DFT results

At the r²SCAN level, tetragonal ZrNi2Si2 (space group I4/mmm) shows a worst-axis resistivity scaling figure of merit ρ_0 × λ of 11.7 ×10⁻¹⁶ Ω m².
At the r²SCAN level, monoclinic Pd3Pt2Cu4 (space group C2/m) shows a worst-axis resistivity scaling figure of merit ρ_0 × λ of 14.8 ×10⁻¹⁶ Ω m².
At the r²SCAN level, HfZr5In2 (space group Pbam) shows a worst-axis resistivity scaling figure of merit ρ_0 × λ of 16.8 ×10⁻¹⁶ Ω m².
According to r²SCAN, orthorhombic ErIrSi (space group Pnma) has a worst-axis resistivity scaling figure of merit ρ_0 × λ of 37.4 ×10⁻¹⁶ Ω m².